Q: What does optB88-vdW give for the (110) surface of OsAl (Pm-3m) (8.5 Å film)?
A: The density of states within about 0.2 eV of the Fermi level is 0.915 states/eV per atom.